Simulation summary

Task: estimate the r2SCAN with spin–orbit coupling result for CaFeNiAs2 [I-4m2].
Answer: orbital moments (spins along c, Fe) 0.049 μB, orbital moments (spins along [110], Fe) 0.061 μB and orbital moments (spins along [110], Ni) -0.006 μB

Q: What does r2SCAN with spin–orbit coupling give for FePd9Ag2 [P4/mmm, no. 123]?
A: The orbital moments (spins along a, Fe) is 0.063 μB.

Task: estimate the r2SCAN with spin–orbit coupling result for Ti2FePdPt2Al2 [P-4m2, no. 115].
Answer: orbital moments (spins along c, Fe) 0.017 μB and orbital moments (spins along a, Fe) 0.018 μB

Task: estimate the r2SCAN with spin–orbit coupling result for SnVS2 [R-3m, no. 166].
Answer: orbital moments (spins along [0.05 0.11 1], V) -0.030 μB

Task: estimate the r2SCAN with spin–orbit coupling result for CuNiSeS [R3m, no. 160].
Answer: orbital moments (spins along [1 0.50 −0.04], Ni) 0.080 μB and orbital moments (spins along [1 0.50 −0.04], S) -0.003 μB

Q: What does r2SCAN with spin–orbit coupling give for Ni4IrPd3 [I4/mmm, no. 139]?
A: The orbital moments (spins along c, Ir) is 0.192 μB and the orbital moments (spins along a, Ir) is 0.208 μB.

Q: What does r2SCAN with spin–orbit coupling give for MoMn2PtN [P4/mmm, no. 123]?
A: The orbital moments (spins along c, Mn) is 0.007 μB and the orbital moments (spins along a, Mn) is 0.023 μB.

Q: What does r2SCAN with spin–orbit coupling give for MnRh3Al2 [P-3m1]?
A: The orbital moments (spins along c, Mn) is 0.017 μB and the orbital moments (spins along a, Mn) is 0.018 μB.

Task: estimate the r2SCAN with spin–orbit coupling result for Ti2Mn [I4/mmm, no. 139].
Answer: orbital moments (spins along c, Ti) -0.010 μB, orbital moments (spins along c, Mn) 0.008 μB, orbital moments (spins along a, Ti) -0.012 μB and orbital moments (spins along a, Mn) 0.010 μB

Task: estimate the r2SCAN with spin–orbit coupling result for CrPd4Au [Pmmm, no. 47].
Answer: orbital moments (spins along a, Cr) 0.037 μB and orbital moments (spins along b, Cr) 0.019 μB

Task: estimate the r2SCAN with spin–orbit coupling result for BiMnInO6 [P-31c, no. 163].
Answer: orbital moments (spins along [−0.12 0 1], Mn) -0.017 μB and orbital moments (spins along [1 0 0.04], Mn) -0.016 μB

Task: estimate the r2SCAN with spin–orbit coupling result for VNi2Ru [P4/mmm, no. 123].
Answer: orbital moments (spins along c, Ru) 0.018 μB and orbital moments (spins along a, Ru) 0.013 μB

Task: estimate the r2SCAN with spin–orbit coupling result for Co2MnTe6 [C2/m, no. 12].
Answer: orbital moments (spins along [4 0 −1], Co) 0.008 μB and orbital moments (spins along [4 0 −1], Mn) 0.063 μB

Q: What does r2SCAN with spin–orbit coupling give for CoNi6Rh [P4/mmm, no. 123]?
A: The orbital moments (spins along c, Rh) is 0.067 μB and the orbital moments (spins along a, Rh) is 0.071 μB.

Q: What does r2SCAN with spin–orbit coupling give for CoNiRhPt [I-4m2, no. 119]?
A: The orbital moments (spins along c, Ni) is 0.039 μB, the orbital moments (spins along c, Rh) is 0.040 μB, the orbital moments (spins along c, Pt) is 0.113 μB and the orbital moments (spins along a, Ni) is 0.034 μB.

Q: What does r2SCAN with spin–orbit coupling give for BaRhSbO6 [P312, no. 149]?
A: The orbital moments (spins along c, Rh) is 0.013 μB and the orbital moments (spins along c, O) is 0.006 μB.

Task: estimate the r2SCAN with spin–orbit coupling result for Zr3Co2RhGa3 [P-62m].
Answer: orbital moments (spins along c, Co) 0.045 μB

Q: What does r2SCAN with spin–orbit coupling give for Cu2MnGaSe4 [I-4, no. 82]?
A: The orbital moments (spins along c, Mn) is 0.015 μB, the orbital moments (spins along a, Mn) is 0.018 μB and the orbital moments (spins along a, Se) is 0.006 μB.

Q: What does r2SCAN with spin–orbit coupling give for ordered Zr1.5Ti0.5Ga [Cmmm, no. 65]?
A: The orbital moments (spins along a, Ti) is -0.033 μB and the orbital moments (spins along b, Ti) is -0.033 μB.

Q: What does r2SCAN with spin–orbit coupling give for Bi2MnCrO6 [P1, no. 1]?
A: The orbital moments (spins along [0.57 0.54 1], Mn) is -0.023 μB, the orbital moments (spins along [0.57 0.54 1], Cr) is -0.029 μB, the orbital moments (spins along [1 −0.78 −0.10], Mn) is -0.004 μB and the orbital moments (spins along [1 −0.78 −0.10], Cr) is -0.029 μB.

Task: estimate the r2SCAN with spin–orbit coupling result for LaSc2Co [P4/mmm, no. 123].
Answer: orbital moments (spins along c, La) 0.004 μB, orbital moments (spins along c, Sc) -0.007 μB and orbital moments (spins along a, Co) 0.050 μB

Q: What does r2SCAN with spin–orbit coupling give for FePd2Se2 [Ibam, no. 72]?
A: The orbital moments (spins along [1 0.10 0.03], Fe) is 0.057 μB, the orbital moments (spins along [1 0.10 0.03], Pd) is 0.008 μB, the orbital moments (spins along [−0.31 1 0.28], Fe) is 0.041 μB and the orbital moments (spins along [−0.31 1 0.28], Pd) is 0.008 μB.

Q: What does r2SCAN with spin–orbit coupling give for MnFe4SiB2 [I4/mcm, no. 140]?
A: The orbital moments (spins along c, Mn) is 0.021 μB, the orbital moments (spins along c, Fe) is 0.046 μB, the orbital moments (spins along c, Si) is -0.002 μB, the orbital moments (spins along a, Mn) is 0.017 μB, the orbital moments (spins along a, Fe) is 0.043 μB and the orbital moments (spins along a, Si) is -0.001 μB.

Task: estimate the r2SCAN with spin–orbit coupling result for Ti2FeAu [P4/mmm, no. 123].
Answer: orbital moments (spins along c, Fe) 0.034 μB and orbital moments (spins along a, Fe) 0.038 μB